Simulation summary

monoclinic HfO2 in P21/c, interstitial Ta, net spin 0 μB at charge +3 and 1 μB at charge +2 by DFT-r2SCAN (remark: the spin is unsure; a lower electronic state was found; the host also self-traps holes; such energies were too low in their lab check) => vertical optical emission energy, defect to valence band, charge +2 before capture 1.70 eV, vertical optical transition energy for hole ionization at q = +3 3.48 eV